Within DFT-r2SCAN, Ir1 La2 O6 (No. 147) is found to have a largest atomic moment of 1.07 μB and a magnetisation of 0.00 T.
F2 Mn1 (No. 162) was studied in DFT-r2SCAN, where its largest atomic moment equals 4.25 μB, its magnetisation equals 0.51 T and its lead of parallel spins over the best other order equals -35.3 meV per magnetic atom. As measured, F2 Mn1 (rutile, P42/mnm) has an ordered moment of 5 μB (for Mn).
CeAuSn (P63mc) was studied in DFT-r2SCAN, where its largest atomic moment equals 1.04 μB, its magnetisation equals 0.00 T and its lead of parallel spins over the best other order equals -7 meV per magnetic atom.
P4 Ru1 Ti1 V2 (No. 18) was studied in DFT-r2SCAN, where its largest atomic moment equals 1.20 μB, its magnetisation equals 0.00 T, its size of the spin polarisation at Fermi level equals 0.0 % and its lead of parallel spins over the best other order equals -58.3 meV per magnetic atom.
Within DFT-r2SCAN, Mg2 O6 Ru1 Sc1 (No. 146) is found to have a largest atomic moment of 1.58 μB, a magnetisation of 0.00 T and a lead of parallel spins over the best other order of -20 meV per magnetic atom.
Ir1 Mn1 P1 (No. 62) was studied in DFT-PBE, where its largest atomic moment equals 3.04 μB, its magnetisation equals 0.88 T, its size of the spin polarisation at Fermi level equals 58 % and its lead of parallel spins over the best other order equals 65 meV per magnetic atom.
Fr2 Mn1 O4 Rb1 (No. 11) was studied in r2SCAN+U, where its largest atomic moment equals 1.54 μB, its magnetisation equals 0.00 T and its lead of parallel spins over the best other order equals -1 meV per magnetic atom.
Within DFT-r2SCAN, Cl1 Eu1 Mo1 O4 (No. 2) (remark: the magnetic order is undecided) is found to have a largest atomic moment of 6.00 μB, a magnetisation of 0.55 T and a lead of parallel spins over the best other order of 0.0 meV per magnetic atom.
F2 O3 V4 (No. 164) was studied in r2SCAN+U+rVV10, where its largest atomic moment equals 2.19 μB, its magnetisation equals 0.00 T and its lead of parallel spins over the best other order equals -271 meV per magnetic atom.
Within DFT-r2SCAN, Fe2 O9 Sr5 (No. 139) (remark: the magnetic order is undecided) is found to have a largest atomic moment of 3.14 μB, a magnetisation of 0.42 T, a size of the spin polarisation at Fermi level of 42 % and a lead of parallel spins over the best other order of 0.0 meV per magnetic atom.
Within DFT-r2SCAN, Li2 O5 Ti1 V2 (No. 12) is found to have a largest atomic moment of 1.87 μB, a magnetisation of 0.00 T and a lead of parallel spins over the best other order of -265 meV per magnetic atom.
Within r2SCAN+U, F4 Fe1 Na1 (No. 109) is found to have a largest atomic moment of 3.99 μB, a magnetisation of 0.00 T and a lead of parallel spins over the best other order of -40 meV per magnetic atom.